DFT results

PF2 adsorbed on Rh(211) by rev-vdW-DF2 (remark: this method missed its lab check) => formation energy referenced to gas-phase HF, PH3 and H2 -2.96 eV
bare (100) face of TiN, reaction [C6H6N]* + Ru(tmm)(CO)3 → [C6H6N]Ru(tmm)(CO)2* + CO (Ru(tmm)(CO)3 = tricarbonyl(trimethylenemethane)ruthenium) at a full inhibitor layer of aniline (bound by aniline → C6H6N* + ½ H2; 4.5 per nm²), less one molecule per cell,, 1.78 nm² cell by optB88-vdW//r2SCAN+rVV10 (remark: not checked against measurements) => reaction energy to the adsorbed products, relative to the separated reactants 0.73 eV, ΔE_rxn (separated reactants → separated products) 0.87 eV
gas-phase reaction cyclo[C(CH3)CH2CH2CHCHCH] → cyclo[C(CH2)CH2CHCHCHCH] + H2 by RPBE//PBE0-D3(BJ) (remark: not checked against measurements) => heat of reaction, ΔH, at 298 K 92.8 kJ/mol
F on O's site in amorphous In-Ga-Zn oxide (In:Ga:Zn = 3:1:2), at an O site originally bonded to Zn at 1.98 Å, Ga at 2.01 Å, In at 2.08 Å, In at 2.18 Å, Fermi level at the conduction band minimum, against ½F2 and ½O2 by HSE06 (remark: a learned potential made the glass; not checked against measurements; one site in one model; may include the glass's own relaxation) => E_form, charge state +1 -0.70 eV, E_form, charge state -1 0.34 eV
amorphous SiO2 with 4.1 OH per nm², band of the O-H stretch of hydrogen-bonded OH bonded to Si (the lower in wavenumber of 2 such; one mode per cell) at the reacting site after the step O-SiHCl2* + H2O → O-SiHCl(OH)* + HCl (earlier: SiHCl3 binds at O-H and loses Cl as HCl), 1.5 nm² cell by PBEsol (remark: not checked against measurements; one small patch, and a learned potential made the glass; the product may have lower forms; rough, from few k-points) => in-plane IR intensity per cell (x + y) 2800 km/mol
intermediate of the gas-phase ligand exchange Ni(CH2CHCH2)Cp + Al(CH3)2Cl → NiCpCl + Al(CH2CHCH2)(CH3)2, singlet, with both the old and the new bonds by ωB97X-D3(BJ) (remark: spin-contaminated) => S_rel (298 K, 1 bar, separated reactants as zero) -181.0 J/(mol K), total Hirshfeld charge of the reactant 1 fragment 0.17 e, magnitude of the net spin population on the first reactant's atoms 0.01
CH2NH adsorbed on Mo(110) by rev-vdW-DF2 (remark: this method missed its lab check on binding energies) => adsorption free energy in the harmonic approximation at 200 °C and 10 Pa -1.37 eV, adsorption free energy in the harmonic approximation at 300 °C and 10 Pa -1.10 eV, adsorption free energy in the harmonic approximation at 400 °C and 10 Pa -0.84 eV
oxygen vacancy near the a-Al2O3/a-SiO2 interface, 2.1 Å into the amorphous Al2O3 from interface 2, at a site bonded to 3 Al by HSE06 (remark: one site in one model; shallow levels aren't counted; includes a wider rearrangement of the stack; a lower structure may be missing) => most stable defect charge state with the Fermi energy at the amorphous Al2O3 valence-band edge 2 e, stable charge state at the CBM of amorphous Al2O3 -2 e